Formula  Space group  Theory  Softest optical mode frequency at q = 0 (negative if unstable) [cm⁻¹]
PbSnSTe  R3m  PET-MAD-S 1.6 (machine-learned potential)  -26.66
YScN2  C2/m  DFT-PBEsol  97.10
Au4Ag  R-3m  EAM (force field)  29.22
CdHgSeTe  P3m1  DFT-PBEsol  24.63